formula & system & method & remark & E_seg (vs. middle of the film, negative = favorable) [eV per Ti] \\
\hline
slab model of the monoclinic HfO2 (-111) surface (P21/c, free-standing, 6 cation layers) & bare, doped with 1 Ti for Hf per 44 Å² cell, dopants in the outermost cation layer & r²SCAN+rVV10 & this method missed its lab check & -0.275 \\